DFT results

With RPBE at r2SCAN's lattice, we obtain for the In_{Si}–Li_{i} pair in diamond cubic elemental silicon [#227] (C3v-symmetric defect, net charge 0) an average distance between the defect Li and its 3 neighbouring Si atoms in a supercell of 64 lattice sites sampled at a single k-point of 2.485 Å.